Computed values

crystal & symmetry & case & method & calculated E$_{g}$ [eV] & lab value \\
\hline
Fe$_{7}$Ni$_{2}$ & - & (0001)-oriented film, slab thickness ca. 7 Å, Miller indices {111} in the underlying cubic lattice, Ru substitution at the outermost Fe positions & hybrid DFT (HSE06) & 0.00 & - \\
rhombohedral KClF$_{2}$ (11$\bar{2}$0) surface & R$\bar{3}$m, #166 & thickness t = 13.0 Å & HSEsol & 5.16 & - \\
monoclinic CdGa$_{2}$GeO$_{6}$ (001) surface & C2/c, #15 & thickness t = 7.9 Å & PBEsol+D3(BJ) & 1.06 & - \\
LaNiBN & P4/nmm & - & DFT (PBEsol) & 0.00 & band gap = 0 eV (a metal, no gap) \\
tetragonal FeIr$_{3}$Ga$_{2}$ & P4/mmm, #123 & - & hybrid DFT (HSE06) & 0.00 & - \\
TiSi2C3 & Imm2 & (010) surface, 9.6 Å film & DFT (r2SCAN) & 0.39 & - \\
rhombohedral FeRh$_{4}$Si$_{2}$ & R$\bar{3}$m, #166 & - & DFT (r2SCAN) & 0.00 & - \\
Ti4W & P21/m & (010) surface, 4.6 Å film & hybrid DFT (HSE06) & 0.00 & - \\